Calculated properties

Formula & Symmetry & Theory & Average volume per atom [Å³/atom] \\
\hline
Ir$_{2}$MgLi$_{2}$ & I4/mmm & r²SCAN+rVV10 & 15 \\
InGeS & R-3m & r²SCAN+rVV10 & 25 \\
FeVP & Pnma & DFT-r2SCAN & 11 \\
Hf$_{2}$PtSe$_{6}$ & P$\bar{3}$m1 & r²SCAN+D4 & 24 \\
Bi$_{2}$Ag$_{2}$Ba & P2$_{1}$/m & r²SCAN+rVV10 & 29 \\
Li3PS4 & I-43m & r²SCAN+rVV10 & 18 \\
MgCrMoO4 & P4122 & r²SCAN+U & 11 \\
InCdRh$_{2}$ & P4/mmm & DFT-r2SCAN & 16 \\
ordered Ba$_{0.5}$Sr$_{0.5}$ThN$_{2}$ & P$\bar{6}$m2 & r²SCAN+rVV10 & 19 \\
CaSr$_{4}$BaO$_{6}$ & C2/m & DFT-HSE06 & 17 \\
Rb$_{2}$CsI$_{6}$Br & Cm & r²SCAN+rVV10 & 44 \\
PbAl$_{5}$Ba$_{5}$ & P$\bar{6}$m2 & DFT-r2SCAN & 33 \\
LaCsS$_{2}$ & R$\bar{3}$m & DFT-r2SCAN & 33 \\
BiMg$_{2}$I & R$\bar{3}$m & r²SCAN+rVV10 & 31 \\
Cu$_{2}$Pd$_{3}$Ge$_{4}$ & P6$_{3}$/mmc & DFT-r2SCAN & 16 \\
Sn$_{2}$AgLi$_{2}$ & I4$_{1}$/amd & DFT-PBEsol & 21 \\
BiBaPo$_{8}$ & I4mm & r²SCAN+rVV10 & 38 \\
In$_{2}$BF$_{5}$ & C2/m & DFT-r2SCAN & 16 \\
Mo3Se2S4 & C2/c & DFT-r2SCAN & 20 \\
In$_{2}$Cd$_{2}$Mg$_{4}$Te & P$\bar{3}$m1 & DFT-r2SCAN & 25 \\
Mo$_{2}$PbS$_{4}$ & R$\bar{3}$m & DFT-r2SCAN & 21 \\
RhCsGe & P4/nmm & r²SCAN+rVV10 & 27 \\
GaPBr & P$\bar{3}$m1 & r²SCAN+rVV10 & 25 \\
GeTe$_{2}$ (germanium ditelluride) & I$\bar{4}$2d & r²SCAN+rVV10 & 34 \\